{"compound": "Au3In2Bi", "space_group": "Cmcm", "method": "r2SCAN", "field gradient Vzz (In) [×10²¹ V/m²]": 4.09, "field gradient's asymmetry (In)": 0.39, "quadrupole coupling size (In) [MHz]": 76.3, "highest NQR line (In) [MHz]": 12.6, "field gradient Vzz (Bi) [×10²¹ V/m²]": -15.6, "field gradient's asymmetry (Bi)": 0.11}